## H:Si(100)-2×1 with both atoms of every dimer singly terminated, reaction Si-H* + BEt3 → Si-BEt2* + C2H6 (ligand exchange on a hydrogen-ended surface), cell area 1.18 nm²
transition-state theory on r2SCAN+rVV10 results
remark: not checked against measurements
log10 surface reaction rate constant (s⁻¹, from the adsorbed state, 100 °C): -0.5
log10 surface reaction rate constant (s⁻¹, from the adsorbed state, 200 °C): 2.2
log10 surface reaction rate constant (s⁻¹, from the adsorbed state, 300 °C): 4.0
log10 surface reaction rate constant (s⁻¹, from the adsorbed state, 400 °C): 5.2

## clean germanium (111) surface with a 2×2 array of adatoms, reaction AsH2C(CH3)3(g) → AsHC(CH3)3* + H* (dissociative adsorption; AsHC(CH3)3 goes to the Ge rest atom and H to the Ge adatom) at an adatom and the nearest rest atom (bare Ge and bare Ge), 1.66 nm² supercell
transition-state theory on HSE06-D3(BJ)//r2SCAN+rVV10 results
remark: r2SCAN+rVV10 missed its lab check on barriers
log10 k_ads→TS (k in s⁻¹) at 300 °C: 11.1
log10 k_ads→TS (k in s⁻¹) at 400 °C: 11.3
log10 k_ads→TS (k in s⁻¹) at 500 °C: 11.4

## β-Si3N4(0001) surface with 6.0 NH2/nm² and 6.0 NH/nm², reaction N-H* + N-InMe2* → (N)2InMe* + CH4 (later ligand exchange; following N-H* + InMe3 → N-InMe2* + CH4; the grafted In is bonded to one N and two NH2 of the surface), cell area 1.50 nm²
transition-state theory on rev-vdW-DF2//r2SCAN+rVV10 results
remark: r2SCAN+rVV10 missed its lab check on barriers
log10 of the barrier-crossing rate constant (k in s⁻¹) at 100 °C: -1.9
log10 of the barrier-crossing rate constant (k in s⁻¹) at 200 °C: 1.2
log10 of the barrier-crossing rate constant (k in s⁻¹) at 300 °C: 3.2
log10 of the barrier-crossing rate constant (k in s⁻¹) at 400 °C: 4.7

## α-cristobalite SiO2(101) with 4.9 single Si-OH groups per nm², reaction O-CrO2Cl* + H2O → O-CrO2(OH)* + HCl (co-reactant's ligand exchange; following O-H* + CrO2Cl2 → O-CrO2Cl* + HCl; the grafted Cr is bonded to one O of the surface), 1.63 nm² supercell
transition-state theory on ωB97M-V//r2SCAN+rVV10 results
remark: r2SCAN+rVV10 missed its lab check on barriers; the products lie above the transition state
log10 k_ads→TS (k in s⁻¹) at 300 °C: 6.6
log10 k_ads→TS (k in s⁻¹) at 400 °C: 7.6

## H-terminated Si0.5Ge0.5(100)-(2×1) with one H per dimer atom, reaction Si-H* + InMe3 → Si-InMe2* + CH4 (ligand exchange on a hydrogen-ended surface), 1.22 nm² supercell
transition-state theory on ωB97M-V//r2SCAN+rVV10 with a CCSD(T) cluster correction results
remark: not checked against measurements; one random arrangement of the alloy
log10 k_ads→TS (k in s⁻¹) at 300 °C: 1.1
log10 k_ads→TS (k in s⁻¹) at 400 °C: 2.8